Simulation summary

| Crystal | Space group | Case | Theory | Remark | Result |
|---|---|---|---|---|---|
| MoS2 (molybdenum sulfide) | - | isolated sheet, 2L, θ = 180°, S atop Mo | MS2 | - | conduction band minimum below the vacuum level 4.3 eV |
| TaAsP | P4/mmm | 1 + 1 superlattice | WC | - | electronic density of states near the Fermi level (within about 0.4 eV) 0.438 states/eV per atom |
| CoNiSi4 (cobalt nickel silicide) | P4/mmm | - | AM05 | - | electronic density of states near the Fermi level (within about 0.4 eV) 0.193 states/eV per atom |
| ordered Zr0.5Ti0.5Si0.5Ge0.5 | Pm | 1/1 SL | PW91 | - | electronic density of states near the Fermi level (within about 0.4 eV) 0.391 states/eV per atom |
| Cu3Te2 | P4mm | - | DFT-PBE | - | enthalpy of formation 0.0 eV atom⁻¹ |
| BiInPBr | - | isolated sheet, two monolayers in the same orientation, bismuth above bromine | DFT (LDA) | doubtful | electronic density of states near the Fermi level (within about 0.2 eV) 0.198 states/eV per atom |
| Sb2SSeI2 | Pmn21 | - | PET-MAD-S 1.6+D3(BJ) (machine-learned potential) | - | cell volume per atom 31 Å3/atom |
| ordered RbAu3PI0.5Br0.5 | P3m1 | 1/1 SL | DFT-PBEsol | - | cell volume per atom 30 Å3/atom |
| Ga6P5As | Cm | - | r2SCAN0 | - | calculated band-gap energy 3.1 eV |
| NiPtGeSi | Pm | - | MACE-MPA-0 (machine-learned potential) | - | cell volume per atom 14 Å3/atom |
| intermetallic CoPdPtNi2 | Pm | 1/1 SL | DFT-r2SCAN | doubtful: it includes the strain energy of another functional's geometry | enthalpy of formation 0.0 eV atom⁻¹ |
| HfTiN (hafnium titanium nitride) | Cmmm | 1/1 SL | DFT-PBE | - | enthalpy of formation -1.3 eV atom⁻¹ |